When Rh (rhodium) (Fm-3m) ([100] tensile deformation with full transverse and shear relaxation) is calculated with DFT (r2SCAN) (remark: run without spin, though a magnetic state lies lower at the highest stress; past the first instability in r2SCAN), the bond length d of the most stretched Rh–Rh pair at a tensile strain of 27.5% is 3.011 Å, the bond length d of the most stretched Rh–Rh pair at a tensile strain of 30% is 3.046 Å, the bond length d of the most stretched Rh–Rh pair at a tensile strain of 32.5% is 3.081 Å, the bond length d of the most stretched Rh–Rh pair at a tensile strain of 35% is 3.117 Å and the bond length d of the most stretched Rh–Rh pair at a tensile strain of 37.5% is 3.153 Å.